Calculated properties

When a surface O atom (bonded to 2 La, and to Ti of the adsorbate; 0.1 Å below the adsorbate-free surface's top heavy atom) beside the adsorbed product of the step O-Ti(NMe2)3* + H2O → O-Ti(NMe2)2(OH)* + HNMe2 (earlier: Ti(NMe2)4 binds at O-H and loses NMe2 as HNMe2) on hydroxylated (0001) slab of hexagonal La₂O₃ (OH coverage: 10.0 nm⁻²) (at a coverage of 0.83/nm²) is calculated with r2SCAN on r2SCAN+rVV10 geometries (remark: one of several forms of this termination; the surface is metastable, as it has a lower form; the product may have lower forms), the net Bader charge of the oxygen atom in the ground state is -1.20 e.
We ran DFT-r2SCAN on a complex of added fluorine and a trivalent carbon center (back-bonded to three Si) near the interface in SiO₂-covered 4H-SiC(11-20) (0.9 Å into the 4H-SiC from interface 2) (remark: one site in one model; the site was built around H, so may be tight; a lower structure may be missing; the passivant doesn't stay bonded at the defect; the defect moves or rebonds away from this site; its depth differs with its charge; not checked against measurements) and found that its defect passivation energy (products minus reactants) for a molecular F₂ reservoir, with EF midway between the VBM and CBM of 4H-SiC is -2.43 eV and its passivation reaction energy (negative if exothermic) from HF, releasing 1/2 H₂, Fermi level at mid-gap of 4H-SiC is 0.39 eV.